DFT results

reduced-density amorphous InGaZnO4 (ρ = 5.24 g cm⁻³), 10 non-hydroxyl O atoms (those within 4 Å of the defect) at interstitial H (charge +1; as a hydroxyl; nearest metals In at 2.6 Å, Zn at 2.7 Å, Zn at 2.7 Å, Zn at 2.7 Å and Ga at 3.3 Å) | r2SCAN meta-GGA (remark: not checked against measurements; a learned potential made the glass; without the cell's charged background, about 0.2 eV higher per unit of positive charge) | mean initial-state ΔE_B(O 1s) relative to the same atoms with no defect 0.14 eV
amorphous HfO2 on amorphous InGaZnO4, model's 16 O atoms bonded to four Hf in the amorphous HfO2 in a stack | PBEsol on HSE06 geometries (remark: atoms' shifts narrowly missed their lab check; one small model of the interface; the band offset between the layers probably has the wrong sign) | mean O 1s chemical shift (initial state) from the average binding energy in the bulk-like region of the amorphous InGaZnO4 -0.63 eV | lowest initial-state shift ΔE_B of the O 1s level relative to its mean in the interior of the amorphous InGaZnO4 -0.96 eV | highest initial-state O 1s binding energy shift with respect to the average inside the a-InGaZnO4 -0.33 eV
a-InGaZnO (In:Ga:Zn = 2:2:1), 12 non-hydroxyl O atoms (those within 4 Å of the defect) at interstitial H (charge +1; as a hydroxyl; nearest metals In at 2.3 Å, In at 2.6 Å, In at 2.7 Å, In at 2.7 Å and Ga at 3.0 Å) | r2SCAN meta-GGA (remark: not checked against measurements; a learned potential made the glass; includes a lasting rearrangement of the glass; without the cell's charged background, about 0.2 eV higher per unit of positive charge) | mean initial-state ΔE_B(O 1s) relative to the same atoms with no defect 0.02 eV
all-amorphous Al2O3-on-InGaZn4O7 stack, model's 4 O atoms bonded to one Ga, one In and one Zn in the amorphous InGaZn4O7 in a stack | PBEsol on HSE06 geometries (remark: atoms' shifts narrowly missed their lab check; one small model of the interface) | mean O 1s chemical shift (initial state) from the average binding energy in the bulk-like region of the amorphous InGaZn4O7 0.07 eV | lowest initial-state shift ΔE_B of the O 1s level relative to its mean in the interior of the amorphous InGaZn4O7 -0.55 eV | highest initial-state O 1s binding energy shift with respect to the average inside the a-InGaZn4O7 0.45 eV
amorphous In-Ga-Zn oxide (In:Ga:Zn = 3:2:1), 12 non-hydroxyl O atoms (those within 4 Å of the defect) at interstitial H (charge -1; as a hydroxyl; nearest metals Ga at 2.4 Å, Zn at 2.6 Å, In at 2.7 Å, Ga at 2.8 Å and In at 2.9 Å) | r2SCAN meta-GGA (remark: not checked against measurements; a learned potential made the glass; it may ionize in a larger cell; metals trap two of the electrons, and in HSE06 such forms are almost never as stable as charge +1; without the cell's charged background, about 0.2 eV higher per unit of positive charge) | mean initial-state ΔE_B(O 1s) relative to the same atoms with no defect 0.10 eV
ZrO2/SiO2 (IL)/Si(001), model's 24 O atoms bonded to two Si in the amorphous SiO2 on the channel's upper face in a stack | PBEsol on HSE06 geometries (remark: atoms' shifts narrowly missed their lab check; one small model of the interface) | mean O 1s binding energy shift in the initial-state approximation with respect to the average line position within the amorphous SiO2 on top of the channel -0.01 eV | lowest initial-state O 1s chemical shift referenced to the average binding energy in the interior of the amorphous SiO2 on the upper channel surface -0.22 eV | upper end of the range of initial-state oxygen 1s XPS shifts from the mean peak position inside the amorphous SiO2 covering the channel's top face 0.37 eV
W(110)/a-HfO2/W(110) MIM structure with 6.2 added oxygen atoms per nm², model's 32 O atoms bonded to four Hf in the amorphous HfO2 in a stack | PBEsol on r2SCAN geometries (remark: atoms' shifts narrowly missed their lab check; one small model of the interface; the stack has a lower, rebuilt form; the shift's zero is unsure by a few tenths of an eV) | average initial-state O 1s binding energy minus the mean value in the amorphous HfO2 layer 3–5.5 Å from the metal 0.19 eV | minimum initial-state O 1s core-level shift relative to the mean line in amorphous HfO2 3 to 5.5 Å from the metal -0.27 eV | highest initial-state O 1s chemical shift referenced to the mean peak position in amorphous HfO2 between 3 and 5.5 Å from the metal 0.54 eV
amorphous In2O3, 13 O atoms (those within 4 Å of the defect) at an O vacancy (charge +2; the missing O was bonded to 4 In; nearest metals In at 2.2 Å, In at 2.4 Å, In at 2.4 Å, In at 2.7 Å and In at 4.0 Å) | r2SCAN meta-GGA (remark: not checked against measurements; a learned potential made the glass; without the cell's charged background, about 0.2 eV higher per unit of positive charge) | mean initial-state ΔE_B(O 1s) relative to the same atoms with no defect 0.13 eV
a-InGaZnO (In:Ga:Zn = 1:4:1), 11 O atoms (those within 4 Å of the defect) at an O vacancy (charge +2; the missing O was bonded to 1 In and 2 Ga; nearest metals In at 2.2 Å, Ga at 2.7 Å, Ga at 2.8 Å, In at 3.3 Å and Ga at 3.5 Å) | r2SCAN meta-GGA (remark: not checked against measurements; a learned potential made the glass; without the cell's charged background, about 0.2 eV higher per unit of positive charge) | mean initial-state ΔE_B(O 1s) relative to the same atoms with no defect 0.13 eV
amorphous In-Ga-Zn oxide (In:Ga:Zn = 1:3:6), 10 O atoms (those within 4 Å of the defect) at an O vacancy (charge 0; the missing O was bonded to 1 Ga and 2 Zn; nearest metals Ga at 1.5 Å, Zn at 1.6 Å, Zn at 2.6 Å, Ga at 2.9 Å and Zn at 3.7 Å) | r2SCAN meta-GGA (remark: not checked against measurements; a learned potential made the glass; includes a lasting rearrangement of the glass) | mean initial-state ΔE_B(O 1s) relative to the same atoms with no defect -0.16 eV
a-InGaZnO (In:Ga:Zn = 2:1:1), 18 O atoms (those within 4 Å of the defect) at an O vacancy holding two H (charge 0; as two H on metals; the missing O was bonded to 3 In and 1 Zn; nearest metals In at 2.0 Å, In at 2.2 Å, In at 2.3 Å, Zn at 3.1 Å and Ga at 3.6 Å) | r2SCAN meta-GGA (remark: not checked against measurements; a learned potential made the glass) | mean initial-state ΔE_B(O 1s) relative to the same atoms with no defect 0.12 eV
a-In-Ga-O (cation ratio In:Ga = 1:5), 11 O atoms (those within 4 Å of the defect) at an O vacancy (charge +2; the missing O was bonded to 3 Ga; nearest metals Ga at 2.0 Å, Ga at 2.2 Å, Ga at 2.3 Å, Ga at 3.2 Å and Ga at 3.9 Å) | r2SCAN meta-GGA (remark: not checked against measurements; a learned potential made the glass; without the cell's charged background, about 0.2 eV higher per unit of positive charge) | mean initial-state ΔE_B(O 1s) relative to the same atoms with no defect 0.37 eV
amorphous In-Zn oxide (In:Zn = 1:1), 11 non-hydroxyl O atoms (those within 4 Å of the defect) at interstitial H (charge -1; as a hydroxyl; nearest metals Zn at 2.2 Å, Zn at 2.4 Å, In at 2.6 Å, In at 2.6 Å and In at 2.7 Å) | r2SCAN meta-GGA (remark: not checked against measurements; a learned potential made the glass; metals trap two of the electrons, and in HSE06 such forms are almost never as stable as charge +1; includes a lasting rearrangement of the glass; without the cell's charged background, about 0.2 eV higher per unit of positive charge) | mean initial-state ΔE_B(O 1s) relative to the same atoms with no defect -0.19 eV
all-amorphous Al2O3-on-InGaZnO4 stack, model's 4 O atoms bonded to two Ga and one Al in the amorphous InGaZnO4 in a stack | PBEsol on HSE06 geometries (remark: atoms' shifts narrowly missed their lab check; one small model of the interface) | mean O 1s chemical shift (initial state) from the average binding energy in the bulk-like region of the amorphous InGaZnO4 -0.51 eV | lowest initial-state shift ΔE_B of the O 1s level relative to its mean in the interior of the amorphous InGaZnO4 -0.91 eV | highest initial-state O 1s binding energy shift with respect to the average inside the a-InGaZnO4 -0.11 eV
a-InGaZnO (In:Ga:Zn = 2:1:3), 13 O atoms (those within 4 Å of the defect) at an O vacancy (charge 0; the missing O was bonded to 1 In, 2 Ga and 1 Zn; nearest metals Ga at 1.5 Å, In at 1.9 Å, Zn at 2.0 Å, Ga at 2.4 Å and In at 3.2 Å) | r2SCAN meta-GGA (remark: not checked against measurements; a learned potential made the glass) | mean initial-state ΔE_B(O 1s) relative to the same atoms with no defect -0.02 eV
monoclinic HfO2(010) between Pt(111) electrodes, model's 12 O atoms bonded to two Hf and one Pt in the monoclinic HfO2(010) in a stack | PBEsol on r2SCAN geometries (remark: atoms' shifts narrowly missed their lab check; one small model of the interface; the shift's zero is unsure by a few tenths of an eV) | mean initial-state O 1s chemical shift referenced to the average binding energy in monoclinic HfO2(010) between 3 and 5.5 Å from the metal 0.20 eV | lowest value of the initial-state contribution to the O 1s binding energy shift, measured from the mean line in monoclinic HfO2(010) at a distance of 3 to 5.5 Å from the metal 0.08 eV | initial-state shift of the oxygen 1s binding energy (highest value, relative to the mean in monoclinic HfO2(010) at 3–5.5 Å from the metal) 0.35 eV
a-Ga-Zn-O (cation ratio Ga:Zn = 5:1), 11 non-hydroxyl O atoms (those within 4 Å of the defect) at interstitial H (charge +1; as a hydroxyl; nearest metals Ga at 2.3 Å, Ga at 2.4 Å, Ga at 2.5 Å, Ga at 2.5 Å and Ga at 3.1 Å) | r2SCAN meta-GGA (remark: not checked against measurements; a learned potential made the glass; without the cell's charged background, about 0.2 eV higher per unit of positive charge) | mean initial-state ΔE_B(O 1s) relative to the same atoms with no defect 0.03 eV
amorphous In-Ga-Zn oxide (In:Ga:Zn = 1:1:2), 10 non-hydroxyl O atoms (those within 4 Å of the defect) at interstitial H (charge -1; as a hydroxyl; nearest metals Ga at 2.5 Å, Zn at 2.8 Å, In at 2.9 Å, Ga at 3.0 Å and Zn at 3.3 Å) | r2SCAN meta-GGA (remark: not checked against measurements; a learned potential made the glass; metals trap two of the electrons, and in HSE06 such forms are almost never as stable as charge +1; includes a lasting rearrangement of the glass; without the cell's charged background, about 0.2 eV higher per unit of positive charge) | mean initial-state ΔE_B(O 1s) relative to the same atoms with no defect 0.05 eV
all-amorphous SiO2-on-InGaZnO4 stack, model's 53 O atoms bonded to two Si in the amorphous SiO2 in a stack | PBEsol on HSE06 geometries (remark: atoms' shifts narrowly missed their lab check; one small model of the interface; includes this model's interface dipole) | mean O 1s chemical shift (initial state) from the average binding energy in the bulk-like region of the amorphous InGaZnO4 -0.33 eV | lowest initial-state shift ΔE_B of the O 1s level relative to its mean in the interior of the amorphous InGaZnO4 -0.84 eV | highest initial-state O 1s binding energy shift with respect to the average inside the a-InGaZnO4 0.41 eV
amorphous Ga-Zn oxide (Ga:Zn = 1:2), 12 O atoms (those within 4 Å of the defect) at interstitial H (charge -1; as H on metal; nearest metals Zn at 1.6 Å, Zn at 1.7 Å, Zn at 2.9 Å, Ga at 3.0 Å and Zn at 3.2 Å) | r2SCAN meta-GGA (remark: not checked against measurements; a learned potential made the glass; usually not the lowest form at this charge; without the cell's charged background, about 0.2 eV higher per unit of positive charge) | mean initial-state ΔE_B(O 1s) relative to the same atoms with no defect -0.06 eV
a-In-Zn-O (cation ratio In:Zn = 2:1), 10 O atoms (those within 4 Å of the defect) at an O vacancy (charge 0; the missing O was bonded to 3 In and 1 Zn; nearest metals In at 1.7 Å, Zn at 1.8 Å, In at 2.2 Å, In at 3.0 Å and In at 3.3 Å) | r2SCAN meta-GGA (remark: not checked against measurements; a learned potential made the glass; it may ionize in a larger cell) | mean initial-state ΔE_B(O 1s) relative to the same atoms with no defect 0.08 eV
a-InGaZnO (In:Ga:Zn = 3:1:2), 9 non-hydroxyl O atoms (those within 4 Å of the defect) at interstitial H (charge +1; as a hydroxyl; nearest metals Zn at 2.4 Å, In at 2.7 Å, In at 2.7 Å, In at 2.7 Å and Ga at 3.4 Å) | r2SCAN meta-GGA (remark: not checked against measurements; a learned potential made the glass; without the cell's charged background, about 0.2 eV higher per unit of positive charge) | mean initial-state ΔE_B(O 1s) relative to the same atoms with no defect 0.13 eV
a-In-Ga-O (cation ratio In:Ga = 1:1), 108 O atoms, defect-free, melt-quenched sample 2 | r2SCAN meta-GGA (remark: not checked against measurements; a learned potential made the glass) | initial-state O 1s core-electron binding energy (CEBE) relative to the mean of all O atoms, averaged across the 4 with bonds to 1 In and 3 Ga 0.33 eV
a-InGaZnO (In:Ga:Zn = 2:3:1), 102 O atoms, defect-free, melt-quenched sample 1 | r2SCAN meta-GGA (remark: not checked against measurements; a learned potential made the glass) | initial-state O 1s core-electron binding energy (CEBE) relative to the mean of all O atoms, averaged across the 5 with bonds to 3 In and 1 Zn -0.36 eV | initial-state O 1s core-electron binding energy (CEBE) relative to the mean of all O atoms, averaged across the 19 with bonds to 1 In and 2 Ga 0.10 eV | mean initial-state O 1s BE of the 6 atoms with a first shell of 1 In, 2 Ga and 1 Zn minus that of all O atoms 0.19 eV | mean initial-state O 1s BE of the 13 atoms with a first shell of 1 In, 1 Ga and 1 Zn minus that of all O atoms -0.31 eV | mean initial-state O 1s BE of the 3 atoms with a first shell of 1 In, 1 Ga and 2 Zn minus that of all O atoms 0.10 eV
a-InGaZnO (In:Ga:Zn = 4:2:3), 14 non-hydroxyl O atoms (those within 4 Å of the defect) at interstitial H (charge +1; as a hydroxyl; nearest metals Zn at 2.3 Å, Zn at 2.4 Å, In at 2.7 Å, In at 2.8 Å and Ga at 2.9 Å) | r2SCAN meta-GGA (remark: not checked against measurements; a learned potential made the glass; the structure isn't a minimum in HSE06; includes a lasting rearrangement of the glass; without the cell's charged background, about 0.2 eV higher per unit of positive charge) | mean initial-state ΔE_B(O 1s) relative to the same atoms with no defect 0.02 eV
a-InGaZnO (In:Ga:Zn = 2:1:2), 12 O atoms (those within 4 Å of the defect) at interstitial H (charge -1; as H on metal; nearest metals Zn at 1.8 Å, In at 1.9 Å, Zn at 2.4 Å, In at 3.3 Å and Zn at 3.4 Å) | r2SCAN meta-GGA (remark: not checked against measurements; a learned potential made the glass; usually not the lowest form at this charge; without the cell's charged background, about 0.2 eV higher per unit of positive charge) | mean initial-state ΔE_B(O 1s) relative to the same atoms with no defect -0.14 eV
a-InGaZnO (In:Ga:Zn = 5:1:3), 11 non-hydroxyl O atoms (those within 4 Å of the defect) at interstitial H (charge -1; as a hydroxyl; nearest metals Ga at 2.4 Å, In at 2.4 Å, In at 2.7 Å, Ga at 2.9 Å and In at 2.9 Å) | r2SCAN meta-GGA (remark: not checked against measurements; a learned potential made the glass; the structure isn't a minimum in HSE06; metals trap two of the electrons, and in HSE06 such forms are almost never as stable as charge +1; includes a lasting rearrangement of the glass; without the cell's charged background, about 0.2 eV higher per unit of positive charge) | mean initial-state ΔE_B(O 1s) relative to the same atoms with no defect -0.06 eV
a-In-Zn-O (cation ratio In:Zn = 1:2), 13 O atoms (those within 4 Å of the defect) at an O vacancy holding one H (charge -1; as H on metal; the missing O was bonded to 1 In and 2 Zn; nearest metals Zn at 1.8 Å, Zn at 2.0 Å, In at 2.2 Å, In at 3.2 Å and Zn at 3.3 Å) | r2SCAN meta-GGA (remark: not checked against measurements; a learned potential made the glass; it may ionize in a larger cell; metals trap two of the electrons, and in HSE06 such forms are almost never as stable as charge +1; without the cell's charged background, about 0.2 eV higher per unit of positive charge) | mean initial-state ΔE_B(O 1s) relative to the same atoms with no defect 0.03 eV
amorphous Al2O3 film on a β-Ga2O3(-201) substrate, model's 20 O atoms bonded to four Ga in the β-Ga2O3 in a stack | PBEsol on HSE06 geometries (remark: atoms' shifts narrowly missed their lab check; one small model of the interface; the glass has partly ordered) | mean initial-state O 1s binding-energy shift (relative to the mean line inside the β-Ga2O3) 0.25 eV | lowest initial-state O 1s binding-energy shift (relative to the mean line inside the β-Ga2O3) -0.03 eV | highest initial-state O 1s binding-energy shift (relative to the mean line inside the β-Ga2O3) 0.45 eV
Hf0.5Zr0.5O2/SiO2 (IL)/Si(001), model's 5 O atoms bonded to one Hf, one Si and one Zr in the amorphous Hf0.5Zr0.5O2 in a stack | PBEsol on HSE06 geometries (remark: atoms' shifts narrowly missed their lab check; one small model of the interface; includes this model's interface dipole) | mean O 1s binding energy shift in the initial-state approximation with respect to the average line position within the amorphous SiO2 on top of the channel 0.15 eV | lowest initial-state O 1s chemical shift referenced to the average binding energy in the interior of the amorphous SiO2 on the upper channel surface -0.09 eV | upper end of the range of initial-state oxygen 1s XPS shifts from the mean peak position inside the amorphous SiO2 covering the channel's top face 0.37 eV
Al-incorporated HfO2/SiO2 on Si(001), model's 4 O atoms bonded to two Hf in the amorphous HfO2 in a stack | PBEsol on HSE06 geometries (remark: atoms' shifts narrowly missed their lab check; one small model of the interface; includes this model's interface dipole) | mean O 1s binding energy shift in the initial-state approximation with respect to the average line position within the amorphous SiO2 on top of the channel -0.05 eV | lowest initial-state O 1s chemical shift referenced to the average binding energy in the interior of the amorphous SiO2 on the upper channel surface -0.12 eV | upper end of the range of initial-state oxygen 1s XPS shifts from the mean peak position inside the amorphous SiO2 covering the channel's top face 0.01 eV
a-In-Zn-O (cation ratio In:Zn = 1:3), 13 O atoms (those within 4 Å of the defect) at an O vacancy holding one H (charge -1; as H on metal; the missing O was bonded to 1 In and 3 Zn; nearest metals Zn at 2.0 Å, Zn at 2.1 Å, Zn at 2.4 Å, In at 2.5 Å and Zn at 3.1 Å) | r2SCAN meta-GGA (remark: not checked against measurements; a learned potential made the glass; it may ionize in a larger cell; metals trap two of the electrons, and in HSE06 such forms are almost never as stable as charge +1; includes a lasting rearrangement of the glass; without the cell's charged background, about 0.2 eV higher per unit of positive charge) | mean initial-state ΔE_B(O 1s) relative to the same atoms with no defect 0.09 eV